Formula	Symmetry	System	lab value	Functional	Result
SrAu2Al	Pnma	-	-	r2SCAN meta-GGA	rigidity modulus 24 GPa; modulus of elasticity 65 GPa
LaFe$_6$Pd$_2$TlSb$_{24}$	#148	temperature: 300	-	r2SCAN meta-GGA	r2SCAN Boltzmann-transport lattice thermal conductivity κ$_l$ along the best-conducting direction at 300 K 2.33 W/m·K; isotopically pure average lattice thermal conductivity at 300 K (r2SCAN, BTE) 2.33 W/m·K; four-phonon contribution to the total scattering rate of heat-carrying phonons at 300 K (BTE, r2SCAN) 10.7 %; MFP below which phonons contribute 50% of κ$_{lat}$ at 300 K (r²SCAN, BTE) 39.6 nm; phononic thermal conductivity κ$_{ph}$ parallel to the crystallographic a axis at 300 K from the BTE at the r2SCAN level 2.31 W/m·K; κ$_{lat}$,b (300 K, BTE, r2SCAN) 2.31 W/m·K
Ti$_2$Ta$_2$O$_9$	#12	-	-	r2SCAN meta-GGA	magnetic moment 0.00 μB per atom
Ag$_2$HgSnSe$_4$	#121	-	Ag2HgSnSe4 (orthorhombic, Pmn21): density = 6.523 g/cm³ (calculated from X-ray cell)	r2SCAN+rVV10	density 6.37 g/cm³; E$_{compound}$ − E$_{competing}$ phases 15 meV atom⁻¹; atomization energy per atom 2.91 eV per atom; DOS(E$_F$) 0.00 per eV per atom
PtAu3H2	Cmcm	-	-	r2SCAN+D4	rigidity modulus 13.4 GPa; modulus of elasticity 38.4 GPa
NiAl$_4$	#74	start: r²SCAN	-	G0W0@r2SCAN	hot-electron lifetime at 2 eV (G0W0) 12.1 fs; single-shot GW inelastic MFP of excited electrons at 2 eV 10.7 nm; inelastic lifetime τ of 2 eV holes in the G0W0 approximation 17.2 fs; inelastic scattering length of holes at 2 eV in the G0W0 approximation 7.0 nm; single-shot GW inelastic MFP of excited electrons at 5 eV 2.5 nm
Ni$_{14}$O$_{15}$	#87	-	-	r2SCAN meta-GGA	volume 9.2 Å³/atom
CuAl2-type Ta2Ni	I4/mcm	(100) surface, no spin	-	r2SCAN meta-GGA	E$_{vac}$ − E$_F$ 3.67 eV
Ba7Mn4O15	P21/c	-	-	r2SCAN+U	volume 14.8 Å³/atom
Cs$_2$LuGaO$_4$	#9	-	-	r2SCAN meta-GGA	ΔE$_f$ -2.42 eV per atom
ordered HgSe$_{0.5}$S$_{0.5}$	#122	-	-	r2SCAN meta-GGA	magnetic moment 0.00 μB per atom
ZnAl$_2$SnN$_4$	#121	-	-	r2SCAN meta-GGA	clamped-ion dielectric permittivity ε(∞) 5.33; min ω$_{opt}$(Γ) 172 1/cm; highest optical phonon frequency for q → 0 including the nonanalytic term 798 1/cm; average polar-mode frequency ⟨ω⟩ 503 1/cm
Cs$_2$PbSnBi$_2$	#62	-	-	HSE06 hybrid DFT	calculated smallest direct band-gap energy E$_g$,dir 1.17 eV; calculated SOC-corrected band gap 1.12 eV
CuPdO2	P42/mmc	-	-	r2SCAN+U	maximum atomic magnetic moment μ$_{max}$ 0.62 μ_B; saturation magnetization 0.00 T; ferromagnetic stabilization energy relative to the lowest competing magnetic order -52 meV per magnetic atom
Ti$_4$Be$_5$Si$_3$	#6	-	-	r2SCAN meta-GGA	rigidity modulus 106 GPa; modulus of elasticity 255 GPa
BaLuYTiO6	Pc, No. 7	-	-	r2SCAN meta-GGA	rigidity modulus 77 GPa; modulus of elasticity 200 GPa